| Crystal | Space group | System | Functional | Remark | Result | observed |
|---|---|---|---|---|---|---|
| Pb3CdS2Te2 | Pm | Na substituting for Cd, 1 in 4 | HSE | - | calculated largest E_g near the Fermi energy 0.910 eV; calculated energy of the lowest unoccupied state relative to the highest occupied state 0.000 eV | - |
| Cu2HgSiS4 | Pmn2_1 | - | DSH | - | calculated largest E_g near the Fermi energy 2.103 eV; calculated energy of the lowest unoccupied state relative to the highest occupied state 2.103 eV | - |
| Ca4Hf4O11 | Pm | Hf-site La (6-fold site), 1/8 substitution | DD-RSH-CAM | - | calculated largest E_g near the Fermi energy 3.193 eV; calculated energy of the lowest unoccupied state relative to the highest occupied state 1.859 eV; total spin moment per cell 1 μ_B; largest on-site spin moment 0.032 μ_B | - |
| Bi2Al4O9 | Pbam | As substituting for O (site 3 of 4), 1 in 18 | HSE | - | calculated largest E_g near the Fermi energy 1.452 eV; calculated energy of the lowest unoccupied state relative to the highest occupied state 1.452 eV; total spin moment per cell 1 μ_B; largest on-site spin moment 0.428 μ_B | - |
| TiSn3S2Se6 | P3m1 | Ti-site Al, 1/4 substitution | r2SCAN+rVV10 | - | calculated largest E_g near the Fermi energy 0.292 eV; calculated energy of the lowest unoccupied state relative to the highest occupied state 0.000 eV | - |
| ordered AgSn0.5Si0.5Te2 | Fmm2 | neutral Sn self-interstitial, 32 atoms per supercell | r²SCAN | - | calculated largest E_g near the Fermi energy 0.391 eV; calculated energy of the lowest unoccupied state relative to the highest occupied state 0.391 eV | - |
| ordered Ga1.25Al0.75NP | Pm | - | PBE0 | - | calculated largest E_g near the Fermi energy 0.858 eV; calculated energy of the lowest unoccupied state relative to the highest occupied state 0.858 eV | - |
| In6GaPAs6 | Cm | - | B3LYP | - | calculated largest E_g near the Fermi energy 0.429 eV; calculated energy of the lowest unoccupied state relative to the highest occupied state 0.429 eV | - |
| TeSe2 | C2 | neutral Te-on-Se antisite, 24-atom cell | HSE06+D3(BJ) | - | calculated largest E_g near the Fermi energy 1.144 eV; calculated energy of the lowest unoccupied state relative to the highest occupied state 1.144 eV | - |
| Zr2TiS6 | P-3m1 | - | DD-r2SCANH | - | calculated largest E_g near the Fermi energy 1.126 eV; calculated energy of the lowest unoccupied state relative to the highest occupied state 1.126 eV | - |
| ordered Ge0.75Si0.25 | R3m | neutral Si antisite on the Ge site (site 3 of 6), 72 atoms per supercell | HSE | - | calculated largest E_g near the Fermi energy 1.144 eV; calculated energy of the lowest unoccupied state relative to the highest occupied state 1.144 eV | - |
| triclinic CaGe2O5 | - | - | evGW0@r2SCAN | - | calculated largest E_g near the Fermi energy 5.487 eV; calculated energy of the lowest unoccupied state relative to the highest occupied state 5.487 eV | - |
| bis(hydrazine)manganese(II) chloride | C2/m | N-site C, 1/12 substitution | HSE | - | calculated largest E_g near the Fermi energy 2.672 eV; calculated energy of the lowest unoccupied state relative to the highest occupied state 2.672 eV; total spin moment per cell 14 μ_B; largest on-site spin moment 4.503 μ_B | - |
| copper(I) tetracyanoborate | P-43m | Cu-site Al, 1/4 substitution | r2SCAN+D4 | - | calculated largest E_g near the Fermi energy 2.398 eV; calculated energy of the lowest unoccupied state relative to the highest occupied state 0.000 eV | - |
| SrPbHf2O6 | Amm2 | O-site N (site 4 of 4), 1/18 substitution | GGA-PBEsol | - | calculated largest E_g near the Fermi energy 2.574 eV; calculated energy of the lowest unoccupied state relative to the highest occupied state 0.397 eV | - |
| Th2S3-type titanium(III) oxide | Pnma | - | evGW0@r2SCAN | - | calculated largest E_g near the Fermi energy 0.651 eV; calculated energy of the lowest unoccupied state relative to the highest occupied state 0.651 eV | Ti2O3 (corundum, R-3c): band gap 0.2 eV (approximate, semiconducting phase below 390 K) |
| ordered Ga0.5Al0.5Se | - | ultrathin sheet | WC | - | calculated largest E_g near the Fermi energy 1.960 eV; calculated energy of the lowest unoccupied state relative to the highest occupied state 1.960 eV | - |
| K2N2O5 | P1 | O-site F (site 2 of 5), 1/20 substitution | HISS | - | calculated largest E_g near the Fermi energy 4.380 eV; calculated energy of the lowest unoccupied state relative to the highest occupied state 4.380 eV; total spin moment per cell 1 μ_B; largest on-site spin moment 0.314 μ_B | - |
| magnesium orthosilicate | P-3m1 | - | MN15 | - | calculated largest E_g near the Fermi energy 8.489 eV; calculated energy of the lowest unoccupied state relative to the highest occupied state 8.489 eV | Mg2SiO4 (forsterite, Pnma): band gap 7.8 eV |
| In6AlP5Sb2 | P1 | neutral P self-interstitial, 28 atoms per supercell | HSE | - | calculated largest E_g near the Fermi energy 0.274 eV; calculated energy of the lowest unoccupied state relative to the highest occupied state 0.000 eV | - |
| Ge7Si3 | I-4m2 | - | HSE | - | calculated largest E_g near the Fermi energy 0.946 eV; calculated energy of the lowest unoccupied state relative to the highest occupied state 0.946 eV | - |
| SrAsH | P2_1/m | As-site Si, 1/16 substitution | PBE0 | doubtful | calculated largest E_g near the Fermi energy 1.156 eV | - |
| MgY2GeO6 | R-3 | neutral vacant Mg site, 40 atoms per supercell | r²SCAN | - | calculated largest E_g near the Fermi energy 5.639 eV; calculated energy of the lowest unoccupied state relative to the highest occupied state 0.000 eV | - |
| Cs4FeO3 | P-1 | - | r2SCAN+rVV10 | - | calculated largest E_g near the Fermi energy 1.172 eV; calculated energy of the lowest unoccupied state relative to the highest occupied state 1.172 eV | - |
| ordered Mg0.25Cd0.25Hg0.5Te | P-42m | Cd-site Ga, 1/4 substitution | HLE16 | - | calculated largest E_g near the Fermi energy 0.773 eV; calculated energy of the lowest unoccupied state relative to the highest occupied state 0.000 eV | - |
| potassium hexafluoropalladate(IV) | P-3m1 | neutral Pd self-interstitial, 27 atoms per supercell | MGGAC | - | calculated largest E_g near the Fermi energy 1.194 eV; calculated energy of the lowest unoccupied state relative to the highest occupied state 0.663 eV | - |
| ordered Cd0.25Zn0.75S0.5Se0.5 | Pm | - | TM | - | calculated largest E_g near the Fermi energy 1.536 eV; calculated energy of the lowest unoccupied state relative to the highest occupied state 1.536 eV | - |
| orthorhombic zinc silicon nitride | - | Zn-site Ru, doped with 12.5% ruthenium | GGA-PBEsol | doubtful | calculated largest E_g near the Fermi energy 0.881 eV | - |
| Y2Si2O7 | P21/m | Cr substituting for Si (site 2 of 2), 1 in 8 | DD-r2SCANH | - | calculated largest E_g near the Fermi energy 6.414 eV; calculated energy of the lowest unoccupied state relative to the highest occupied state 6.414 eV; total spin moment per cell 2 μ_B; largest on-site spin moment 1.672 μ_B | - |
| TiSi2C3 | P3m1 | neutral Si antisite on the C site (next to 4 Si), 54 atoms per supercell | GGA-PBEsol | - | calculated largest E_g near the Fermi energy 0.599 eV; calculated energy of the lowest unoccupied state relative to the highest occupied state 0.599 eV | - |
| RbScTl2Cl6 | R3 | - | SOGGA11-X | - | calculated largest E_g near the Fermi energy 6.632 eV; calculated energy of the lowest unoccupied state relative to the highest occupied state 6.632 eV | - |
| InGa6As7 | Imm2 | - | HSE | - | calculated largest E_g near the Fermi energy 1.100 eV; calculated energy of the lowest unoccupied state relative to the highest occupied state 1.100 eV | - |